Crystal, System, Functional, Remark, Result
sphalerite (zinc sulphide), "Pb_Zn, charge-state-specific ground-state geometry", r2SCAN, not checked against measurements, "diagonal component of the isotropic elastic dipole tensor, P_11 = P_22 = P_33 (charge state +1, E_F at VBM, positive for lattice expansion) 11.2 eV"
zinc(II) selenide (ZnSe), "Vac_Se, charge-state-specific ground-state geometry", r2SCAN, not checked against measurements, "diagonal component of the isotropic elastic dipole tensor, P_11 = P_22 = P_33 (charge state +2, E_F at VBM, positive for lattice expansion) 9.8 eV"
indium(III) phosphide (InP), "Ti_i, minimum-energy geometry along the jump path", PBEsol, the same calculation in r2SCAN missed its lab check, "diagonal component of the isotropic elastic dipole tensor, P_11 = P_22 = P_33 (charge state +4, E_F at VBM, positive for lattice expansion) 12.0 eV"